DFT results

According to PBEsol, tetragonal HfPb2 [P4/nmm, No. 129] (lattice parameters set to HfSb2 values) has a frequency of the lowest Γ-point optical mode (negative values denote imaginary frequencies) of 34.51 cm⁻¹.

According to HSE03, cubic Ca3AlO [Pm-3m, No. 221] (-1% uniaxial strain parallel to [110]) has a frequency of the lowest Γ-point optical mode (negative values denote imaginary frequencies) of 151.4 cm⁻¹.

According to PBEsol, tetragonal BaYSb [P4/nmm, No. 129] has a frequency of the lowest Γ-point optical mode (negative values denote imaginary frequencies) of 48.78 cm⁻¹.

According to r²SCAN, AlB2-type ZrB2 (-2.4% strain along [1-100], no Poisson relaxation) has a frequency of the lowest Γ-point optical mode (negative values denote imaginary frequencies) of 455.1 cm⁻¹.

At the PBEsol level, monoclinic CdN6 [C2, No. 5] shows a frequency of the lowest Γ-point optical mode (negative values denote imaginary frequencies) of 50.62 cm⁻¹, an orientationally averaged electronic relative permittivity εr,∞ of 3.470 and a long-wavelength index of refraction (isotropic average) of 1.863.

According to r²SCAN, tetragonal TiNbAu [P4/nmm, No. 129] has a frequency of the lowest Γ-point optical mode (negative values denote imaginary frequencies) of 83.47 cm⁻¹.

At the r²SCAN level, tetragonal W4MoC4 [I4/m, No. 87] (lattice parameters set to Ta4MoC4 values) shows a frequency of the lowest Γ-point optical mode (negative values denote imaginary frequencies) of 15.50 cm⁻¹.

According to HSE06, tetragonal NbTiSi [I4/mmm, No. 139] has a frequency of the lowest Γ-point optical mode (negative values denote imaginary frequencies) of 137.6 cm⁻¹.